According to r2SCAN, Dy2Co2I [P63/mmc] has a bulk elastic modulus of 61 GPa. According to r2SCAN, C-type thulium disilicate has a bulk elastic modulus of 160 GPa. At the r2SCAN level, Ta4Ag2O11 [#167] shows a bulk elastic modulus of 187 GPa. According to r2SCAN, YHf4N6 [C2/m] has a bulk elastic modulus of 207 GPa. At the r²SCAN+rVV10 level, NbZr3O [#221] shows a bulk elastic modulus of 153 GPa. According to r2SCAN, CuLi3O3 [#136] has a bulk elastic modulus of 86 GPa. At the r²SCAN+rVV10 level, CuRuO4 [Cmmm] shows a bulk elastic modulus of 211 GPa. At the r2SCAN level, Al3Fe4Si [#2] shows a bulk elastic modulus of 125 GPa. At the r2SCAN level, Ba2Ge2Se5 [#62] shows a bulk elastic modulus of 26 GPa. At the r2SCAN level, Ir2YP [#141] shows a bulk elastic modulus of 199 GPa. According to LDA, Ta3ZrC4 [#139] has a bulk elastic modulus of 331 GPa. According to r2SCAN, BiHf2 [#139] has a bulk elastic modulus of 83 GPa. According to r2SCAN, NbTmSi [#129] has a bulk elastic modulus of 115 GPa. According to r²SCAN+rVV10, Co5Fe4 [#139] has a bulk elastic modulus of 206 GPa. At the r2SCAN level, IrFeO4 [#109] shows a bulk elastic modulus of 223 GPa. According to r2SCAN, LuAlO3 (LuAP) [#185] has a bulk elastic modulus of 192 GPa.